DFT results

With DFT-PBEsol, we obtain for tetragonal Ti2Si (I4/mcm, no. 140) a bulk modulus K of 149 GPa. Calculations on monoclinic V6O13 (C2/m, no. 12) with r2SCAN+U+rVV10 yield a bulk modulus K of 184 GPa.